{"compound": "monoclinic ZrO2", "space_group": "P21/c", "system": "Tc on Zr's site, charge -1, spin 1, about C1 symmetry, nucleus: Zr with 7 O at 2.05 to 2.27 Å, 3.18 Å from the atom with the most spin", "method": "hybrid DFT (HSE06)", "remark": "hardly checked against measurements for such a metal; the isotropic part is numerically unsure by about 3 MHz; the isotropic part lacks core polarization", "isotropic hyperfine parameter a for zirconium-91 [MHz]": -6.44}
{"compound": "HfZrO4", "space_group": "Pc", "system": "N on O's site next to Ta on Hf's site, polar orthorhombic phase, Hf and Zr in alternate (001) planes, charge +1, spin 1/2, on the O site with 2 Hf and 1 Zr at a mean 2.11 Å, about C1 symmetry, nucleus: Zr with 6 O at 2.03 to 2.26 Å and 1 N at 2.28 Å, 2.28 Å from the atom with the most spin", "method": "PBEsol on HSE06 geometries", "remark": "hardly checked against measurements for such a metal; this charge is never the stable one; the isotropic part is numerically unsure by about 3 MHz; the isotropic part lacks core polarization", "isotropic hyperfine parameter a for zirconium-91 [MHz]": 7.42}